{"compound": "Y₂O₂(CN₂)", "space_group": "P6₃/mmc", "method": "HSE06", "calculated least direct gap [eV]": 5.19}
{"compound": "Na3NbO4", "space_group": "R3m", "method": "r2SCAN", "calculated least direct gap [eV]": 5.44}